Calculated properties

the CuPt-ordered InGaSb2(11-20) surface (d_slab = 9.1 Å) was studied in MACE-MPA-0 (machine-learned potential), where its surface energy equals 0.38 J/m².
Within GGA-PBEsol, the (10-10) surface of Fe2Si (space group P-3m1) (10.1 Å film) is found to have a surface energy of 2.59 J/m².
Within GGA-PBEsol, the orthorhombic magnesium silicon phosphide(010) surface (space group #33) (d_slab = 12.1 Å) (remark: doubtful: it includes the strain energy of another functional's geometry) is found to have a surface energy of 0.74 J/m².
Within SevenNet-0 (machine-learned potential), the rhombohedral GaAlO3(11-20) surface (space group #148) (d_slab = 9.9 Å) is found to have a surface energy of 1.43 J/m².
Within PET-OMat-S (machine-learned potential), the rock-salt hafnium carbide(001) surface (space group #225) (d_slab = 4.7 Å) is found to have a surface energy of 1.79 J/m². In experiments on HfC (phase not stated), the mean surface energy is 2.13 J/m² (1723 K, multiphase equilibrium).
the B20 ruthenium monosilicide(001) surface (d_slab = 9.4 Å) was studied in PBE+D2 (remark: doubtful: it includes the strain energy of another functional's geometry), where its surface energy equals 2.77 J/m².
the monoclinic In4P2AsSb(010) surface (space group #8) (d_slab = 8.7 Å) was studied in PET-OMAD-S (machine-learned potential), where its surface energy equals 0.53 J/m².
the orthorhombic TiVGe2Si2(110) surface (space group #22) (d_slab = 4.2 Å) was studied in GGA-PBE, where its surface energy equals 1.26 J/m².
the orthorhombic In3PAs2(010) surface (space group #44) (d_slab = 12.8 Å) was studied in GGA-PBEsol, where its surface energy equals 0.56 J/m².
Within LDA+U, the monoclinic magnesium metavanadate(110) surface (space group #12) (d_slab = 9.8 Å) (remark: doubtful: it includes the strain energy of another functional's geometry) is found to have a surface energy of 0.86 J/m².
the rhombohedral GaAlP2(11-20) surface (space group #160) (d_slab = 11.7 Å) was studied in PBE+D3(BJ) (remark: doubtful: it includes the strain energy of another functional's geometry), where its surface energy equals 1.09 J/m².
Within r²SCAN, the zinc selenide(110) surface (d_slab = 10.0 Å) is found to have a surface energy of 0.43 J/m². In the lab, it shows a surface energy of 0.6 J/m² ((110) face, fracture energy, fracture experiments).
the cubic strontium hydride(111) surface (space group #225) (d_slab = 6.8 Å) was studied in WC (remark: doubtful: it includes the strain energy of another functional's geometry), where its surface energy equals 0.34 J/m².
the rhombohedral SnPbSTe(11-20) surface (space group #160) (d_slab = 8.8 Å) was studied in r²SCAN, where its surface energy equals 0.19 J/m².
Within LDA, the tetragonal SrCu2S2(100) surface (space group #139) (d_slab = 11.2 Å) is found to have a surface energy of 1.26 J/m².
The (110) surface of PbSn4Se5 (space group I4/mmm) (9.0 Å film) was studied in SevenNet-l3i5 (machine-learned potential), where its surface energy equals 0.20 J/m².